Calculated properties

a-Al2O3 (7.2 OH/nm²), 1,2,4-triazole adsorbed, 1.11 nm² of surface per supercell; r2SCAN+rVV10 (remark: includes a surface proton's move; one patch of a glass that a learned potential made; the slab has a lower form); shortest nitrogen–aluminum distance, from the molecule to the surface: 2.02 angstrom; shortest hydrogen–oxygen distance, from the molecule to the surface: 1.79 angstrom; relative lengthening of the molecule's most elongated N-H bond upon adsorption: 4 %; Q_Bader(adsorbate): -0.02 e